Computed values

Task: estimate the hybrid DFT (HSE06) result for a (110)-cut slab of Pd-Al compound PdAl (ca. 10 Å thick).
Answer: calculated Eg 0.00 eV